InP (F-43m), interstitial H at the P core of the 30° Shockley partial, Burgers vector 1/6⟨112⟩, line along ⟨110⟩, glide plane (111), core structure: glide set, with its core atoms paired along the line, one defect per 16.7 Å of line by DFT (r2SCAN) => H nearest-neighbour distance at the dislocation core (q = -1) 1.42 angstrom, Löwdin charge on H at the dislocation core in charge state -1 0.04 e, distance of the lowest-energy site from the dislocation core centre, charge state -1 0.8 angstrom, ΔV/V (Voronoi) of its most favorable site in the clean core (q = -1) 0.7 %